Computed values

- bare a-HfO₂, tetrakis(dimethylamido)hafnium adsorbed on a full inhibitor layer of butanethiol (bound by BuSH → C4H9S* + H*; 0.8 per nm²), 1.19 nm² cell: transition-state theory on optB88-vdW//r²SCAN+rVV10 (remark: not checked against measurements; one patch of a glass that a learned potential made; with estimated vibrations) Arrhenius activation energy of molecular desorption at 250 °C 3.02 eV, log10(k_des/s⁻¹) for molecular desorption at 150 °C -13.4, log10(k_des/s⁻¹) for molecular desorption at 250 °C -6.5, log10(k_des/s⁻¹) for molecular desorption at 350 °C -1.8
- a-MoO₃ with 4.1 OH/nm² (Mo native oxide model), H2O adsorbed on a full inhibitor layer of bis(dimethylamino)dimethylsilane (bound by SiMe2(NMe2)2 + H* → SiC4H12N* + C2H7N; 2.0 per nm²), 1.46 nm² cell: transition-state theory on rev-vdW-DF2//r²SCAN+rVV10 (remark: r2SCAN+rVV10 missed its lab check on layers' densities and losses; one patch of a glass that a learned potential made) Arrhenius activation energy of molecular desorption at 250 °C 0.63 eV, log10(k_des/s⁻¹) for molecular desorption at 150 °C 9.0, log10(k_des/s⁻¹) for molecular desorption at 250 °C 10.5, log10(k_des/s⁻¹) for molecular desorption at 350 °C 11.4, log10(k_des/s⁻¹) for molecular desorption at 450 °C 12.1
- clean W(110) surface, methoxo(methyl)bis(methylcyclopentadienyl)hafnium adsorbed on a full inhibitor layer of aniline (bound by aniline → C6H6N* + ½ H2; 2.7 per nm²), less one molecule per cell,, 1.48 nm² cell: transition-state theory on r²SCAN+rVV10 (remark: not checked against measurements; with estimated vibrations) Arrhenius activation energy of molecular desorption at 250 °C 1.11 eV, log10 of the pre-exponential factor for molecular desorption in s⁻¹ at 250 °C 18.8, log10(k_des/s⁻¹) for molecular desorption at 150 °C 5.5, log10(k_des/s⁻¹) for molecular desorption at 250 °C 8.0, log10(k_des/s⁻¹) for molecular desorption at 350 °C 9.7
- bare TiSi₂(001) in the C54 phase, MoCl5 adsorbed on a full inhibitor layer of ethanol (bound by EtOH → C2H5O* + H*; 5.1 per nm²), less one molecule per cell,, 1.57 nm² cell: transition-state theory on rev-vdW-DF2//r²SCAN+rVV10 (remark: not checked against measurements; the slab has a lower form; with estimated vibrations) Arrhenius activation energy of molecular desorption at 400 °C 2.02 eV, log10(k_des/s⁻¹) for molecular desorption at 250 °C -0.1, log10(k_des/s⁻¹) for molecular desorption at 400 °C 4.3, log10(k_des/s⁻¹) for molecular desorption at 550 °C 7.0
- clean Co(0001) surface, dicarbonyl(cyclopentadienyl)cobalt adsorbed on a full inhibitor layer of aniline (bound by aniline → C6H6N* + ½ H2; 2.0 per nm²), less one molecule per cell,, 1.47 nm² cell: transition-state theory on r²SCAN+rVV10 (remark: not checked against measurements; with estimated vibrations) Arrhenius activation energy of molecular desorption at 250 °C 2.75 eV, log10 of the pre-exponential factor for molecular desorption in s⁻¹ at 250 °C 18.7, log10(k_des/s⁻¹) for molecular desorption at 150 °C -14.1, log10(k_des/s⁻¹) for molecular desorption at 250 °C -7.9, log10(k_des/s⁻¹) for molecular desorption at 350 °C -3.6
- clean Ru(0001) surface, bis(ethylcyclopentadienyl)ruthenium adsorbed on a full inhibitor layer of imidazole (bound by imidazole → C3H3N2* + ½ H2; 4.4 per nm²), less one molecule per cell,, 1.57 nm² cell: transition-state theory on optB88-vdW//r²SCAN+rVV10 (remark: not checked against measurements; with estimated vibrations) Arrhenius activation energy of molecular desorption at 250 °C 0.90 eV, log10(k_des/s⁻¹) for molecular desorption at 150 °C 7.5, log10(k_des/s⁻¹) for molecular desorption at 250 °C 9.5, log10(k_des/s⁻¹) for molecular desorption at 350 °C 10.9
- hydroxylated m-ZrO₂(1̄11) with 4.5 bridging OH/nm², tricarbonyl(cycloheptatriene)molybdenum adsorbed, 1.33 nm² cell: transition-state theory on ωB97M-V//r²SCAN+rVV10 (remark: not checked against measurements; a lower, reacted state exists; includes a rearrangement of the surface) Arrhenius activation energy of molecular desorption at 250 °C 1.06 eV, log10(k_des/s⁻¹) for molecular desorption at 150 °C 6.0, log10(k_des/s⁻¹) for molecular desorption at 250 °C 8.4, log10(k_des/s⁻¹) for molecular desorption at 350 °C 10.0, log10(k_des/s⁻¹) for molecular desorption at 450 °C 11.2
- bare Cu(110), MoCl5 adsorbed on a full inhibitor layer of aniline (bound by aniline → C6H6N* + ½ H2; 3.7 per nm²), less one molecule per cell,, 1.08 nm² cell: transition-state theory on r²SCAN+rVV10 (remark: not checked against measurements; with estimated vibrations) Arrhenius activation energy of molecular desorption at 400 °C 3.80 eV, log10 of the pre-exponential factor for molecular desorption in s⁻¹ at 400 °C 18.3, log10(k_des/s⁻¹) for molecular desorption at 250 °C -18.3, log10(k_des/s⁻¹) for molecular desorption at 400 °C -10.1, log10(k_des/s⁻¹) for molecular desorption at 550 °C -5.0
- a-Al₂O₃ surface covered with fluorine at 7.2 atoms/nm², HfCl4 adsorbed on a full inhibitor layer of (dimethylamino)trimethylsilane (bound by SiMe3(NMe2) → SiMe3(NMe2)*; 0.9 per nm²), 1.11 nm² cell: transition-state theory on r²SCAN+rVV10 (remark: not checked against measurements; one patch of a glass that a learned potential made; the slab has a lower form; with estimated vibrations) Arrhenius activation energy of molecular desorption at 250 °C 1.36 eV, log10 of the pre-exponential factor for molecular desorption in s⁻¹ at 250 °C 17.6, log10(k_des/s⁻¹) for molecular desorption at 150 °C 1.3, log10(k_des/s⁻¹) for molecular desorption at 250 °C 4.5, log10(k_des/s⁻¹) for molecular desorption at 350 °C 6.6
- OH/H-terminated Si(100)-(2×1) (one of each per dimer, all OH on the same side of the dimer row), HfCl4 adsorbed on a full inhibitor layer of (dimethylamino)trimethylsilane (bound by SiMe3(NMe2) + H* → SiC3H9* + C2H7N; 3.4 per nm²), less one molecule per cell,, 1.18 nm² cell: transition-state theory on optB88-vdW//r²SCAN+rVV10 (remark: not checked against measurements; with estimated vibrations) Arrhenius activation energy of molecular desorption at 250 °C 1.07 eV, log10(k_des/s⁻¹) for molecular desorption at 150 °C 5.4, log10(k_des/s⁻¹) for molecular desorption at 250 °C 7.9, log10(k_des/s⁻¹) for molecular desorption at 350 °C 9.5
- amorphous Si₃N₄ film surface with NH₂ and NH site densities of 4.3 and 4.3 nm⁻², respectively, bis(1-dimethylamino-2-propoxo)nickel adsorbed, 2.33 nm² cell: transition-state theory on r²SCAN+rVV10 (remark: not checked against measurements; a lower, reacted state exists; one patch of a glass that a learned potential made; the slab has a lower form) Arrhenius activation energy of molecular desorption at 250 °C 1.08 eV, log10 of the pre-exponential factor for molecular desorption in s⁻¹ at 250 °C 18.7, log10(k_des/s⁻¹) for molecular desorption at 150 °C 5.8, log10(k_des/s⁻¹) for molecular desorption at 250 °C 8.3, log10(k_des/s⁻¹) for molecular desorption at 350 °C 9.9, log10(k_des/s⁻¹) for molecular desorption at 450 °C 11.1
- disordered RuO₂ adlayer on Ru(0001) with surface OH coverage of 3.8 per nm² (model of native RuOx on Ru), dimethylbis(methylcyclopentadienyl)hafnium adsorbed, 1.57 nm² cell: transition-state theory on optB88-vdW//r²SCAN+rVV10 (remark: not checked against measurements; its electronic state is in doubt; one patch of a glass that a learned potential made) Arrhenius activation energy of molecular desorption at 250 °C 1.24 eV, log10(k_des/s⁻¹) for molecular desorption at 150 °C 4.8, log10(k_des/s⁻¹) for molecular desorption at 250 °C 7.7, log10(k_des/s⁻¹) for molecular desorption at 350 °C 9.6, log10(k_des/s⁻¹) for molecular desorption at 450 °C 10.9
- amorphous SiO₂ with 4.1 OH/nm², HfCl4 adsorbed on a full inhibitor layer of phenol (bound by phenol + OH* → C6H5O* + H2O; 4.1 per nm²), 1.45 nm² cell: transition-state theory on optB88-vdW//r²SCAN+rVV10 (remark: not checked against measurements; one patch of a glass that a learned potential made; the slab has a lower form; with estimated vibrations) Arrhenius activation energy of molecular desorption at 250 °C 0.60 eV, log10(k_des/s⁻¹) for molecular desorption at 150 °C 9.3, log10(k_des/s⁻¹) for molecular desorption at 250 °C 10.7, log10(k_des/s⁻¹) for molecular desorption at 350 °C 11.6
- bare TiN(100), Mo(CO)6 adsorbed on a full inhibitor layer of butanoic acid (bound by nPrCOOH → C4H7O2* + ½ H2; 5.6 per nm²), 1.78 nm² cell: transition-state theory on r²SCAN+rVV10 (remark: not checked against measurements; with estimated vibrations) Arrhenius activation energy of molecular desorption at 250 °C 0.36 eV, log10 of the pre-exponential factor for molecular desorption in s⁻¹ at 250 °C 16.4, log10(k_des/s⁻¹) for molecular desorption at 150 °C 12.0, log10(k_des/s⁻¹) for molecular desorption at 250 °C 12.9
- clean Mo(110) surface, MoF6 adsorbed on a full inhibitor layer of bis(dimethylamino)dimethylsilane (bound by SiMe2(NMe2)2 → SiC6H17N2* + ½ H2; 2.0 per nm²), less one molecule per cell,, 1.54 nm² cell: transition-state theory on optB88-vdW//r²SCAN+rVV10 (remark: not checked against measurements; with estimated vibrations) Arrhenius activation energy of molecular desorption at 400 °C 4.42 eV, log10(k_des/s⁻¹) for molecular desorption at 250 °C -26.4, log10(k_des/s⁻¹) for molecular desorption at 400 °C -16.9, log10(k_des/s⁻¹) for molecular desorption at 550 °C -10.9
- bare WC(0001), ending in W, MoF6 adsorbed, 0.88 nm² cell: transition-state theory on rev-vdW-DF2//r²SCAN+rVV10 (remark: not checked against measurements) Arrhenius activation energy of molecular desorption at 250 °C 2.32 eV, log10(k_des/s⁻¹) for molecular desorption at 150 °C -11.9, log10(k_des/s⁻¹) for molecular desorption at 250 °C -6.6, log10(k_des/s⁻¹) for molecular desorption at 350 °C -3.0, log10(k_des/s⁻¹) for molecular desorption at 450 °C -0.4
- amorphous WO3 with 4.1 OH per nm² (a model of tungsten's native oxide), carrying the product of O-H* + Mo(NMe2)4 → O-Mo(NMe2)3* + HNMe2, H2 adsorbed, 1.46 nm² cell: transition-state theory on optB88-vdW//r²SCAN+rVV10 (remark: not checked against measurements; one patch of a glass that a learned potential made; the precursor's own reaction is doubtful) Arrhenius activation energy of molecular desorption at 250 °C 0.01 eV, log10(k_des/s⁻¹) for molecular desorption at 150 °C 12.4, log10(k_des/s⁻¹) for molecular desorption at 250 °C 12.5, log10(k_des/s⁻¹) for molecular desorption at 350 °C 12.5, log10(k_des/s⁻¹) for molecular desorption at 450 °C 12.5
- amorphous TiO₂ with 4.1 OH·nm⁻² following the surface reaction O-H* + Ru(dmpd)2 → O-Ru(dmpd)* + Hdmpd, H2 adsorbed, 1.46 nm² cell: transition-state theory on rev-vdW-DF2//r²SCAN+rVV10 (remark: not checked against measurements; one patch of a glass that a learned potential made; the precursor's own reaction is doubtful) Arrhenius activation energy of molecular desorption at 250 °C 0.26 eV, log10(k_des/s⁻¹) for molecular desorption at 150 °C 12.2, log10(k_des/s⁻¹) for molecular desorption at 250 °C 12.8
- (0001) surface of wurtzite CoO bearing 5.7 bridging OH groups per square nanometre, representing cobalt native oxide, Hf(NO3)4 adsorbed, 1.40 nm² cell: transition-state theory on rev-vdW-DF2//r²SCAN+rVV10 (remark: not checked against measurements; includes a rearrangement of the surface; the adsorbed molecule has a nearly broken bond; this method nearly closes the oxide's gap) Arrhenius activation energy of molecular desorption at 250 °C 2.27 eV, log10(k_des/s⁻¹) for molecular desorption at 150 °C -8.8, log10(k_des/s⁻¹) for molecular desorption at 250 °C -3.6, log10(k_des/s⁻¹) for molecular desorption at 350 °C -0.1, log10(k_des/s⁻¹) for molecular desorption at 450 °C 2.4
- bare Pt(111), H2O adsorbed on a full inhibitor layer of acetic acid (bound by AcOH → C2H3O2* + ½ H2; 7.2 per nm²), 1.67 nm² cell: transition-state theory on r²SCAN+rVV10 (remark: this method missed its lab check on layers' densities and losses; includes a rearrangement of the surface) Arrhenius activation energy of molecular desorption at 250 °C 0.56 eV, log10 of the pre-exponential factor for molecular desorption in s⁻¹ at 250 °C 16.0, log10(k_des/s⁻¹) for molecular desorption at 150 °C 9.3, log10(k_des/s⁻¹) for molecular desorption at 250 °C 10.6, log10(k_des/s⁻¹) for molecular desorption at 350 °C 11.4, log10(k_des/s⁻¹) for molecular desorption at 450 °C 12.0
- AlN(0001), with NH2 on three in four of the top Al atoms and NH3 on the rest, carrying the product of N-H* + Ru(EtCp)(dmpd) → N-Ru(EtCp)* + Hdmpd, H2 adsorbed, 1.00 nm² cell: transition-state theory on HSE06-D3(BJ)//r²SCAN+rVV10 (remark: not checked against measurements; the polar slab has an unscreened field; the precursor's own reaction is doubtful) Arrhenius activation energy of molecular desorption at 250 °C 0.05 eV, log10(k_des/s⁻¹) for molecular desorption at 150 °C 11.4, log10(k_des/s⁻¹) for molecular desorption at 250 °C 11.5, log10(k_des/s⁻¹) for molecular desorption at 350 °C 11.6, log10(k_des/s⁻¹) for molecular desorption at 450 °C 11.6
- clean Rh(111) surface, MoO2Cl2 adsorbed on a full inhibitor layer of (dimethylamino)trimethylsilane (bound by SiMe3(NMe2) → SiC5H14N* + ½ H2; 2.0 per nm²), 0.99 nm² cell: transition-state theory on rev-vdW-DF2//r²SCAN+rVV10 (remark: not checked against measurements; its electronic state is in doubt; r2SCAN+rVV10's magnetism here may be an artefact; with estimated vibrations) Arrhenius activation energy of molecular desorption at 400 °C 1.53 eV, log10(k_des/s⁻¹) for molecular desorption at 250 °C 2.3, log10(k_des/s⁻¹) for molecular desorption at 400 °C 5.6, log10(k_des/s⁻¹) for molecular desorption at 550 °C 7.7
- (0001)-oriented wurtzite ZnO with a hydroxyl-terminated surface carrying 5.6 bridged OH groups/nm², MoCl5 adsorbed on a full inhibitor layer of aniline (bound by aniline + OH* → C6H6N* + H2O; 4.9 per nm²), 1.44 nm² cell: transition-state theory on rev-vdW-DF2//r²SCAN+rVV10 (remark: not checked against measurements; the adsorbed precursor is ionized, so this holds only at about one per cell; the polar slab has an unscreened field; with estimated vibrations) Arrhenius activation energy of molecular desorption at 400 °C 0.65 eV, log10(k_des/s⁻¹) for molecular desorption at 250 °C 10.3, log10(k_des/s⁻¹) for molecular desorption at 400 °C 11.7, log10(k_des/s⁻¹) for molecular desorption at 550 °C 12.6